{"formula": "ordered MoSe₀.₅S₁.₅", "sg": "P6̄m2", "xc": "r2SCAN+rVV10", "mean electron effective mass [electron masses]": 0.68}
{"formula": "Cs2PbPdF6", "sg": "Fm-3m", "xc": "DFT-r2SCAN", "mean electron effective mass [electron masses]": 13.00}
{"formula": "δ-yttrium(III) sulfide", "xc": "DFT-r2SCAN", "mean electron effective mass [electron masses]": 0.82}
{"formula": "K₂Dy(CO₃)(PO₄)", "sg": "P2₁/m", "xc": "DFT-r2SCAN", "mean electron effective mass [electron masses]": 0.60}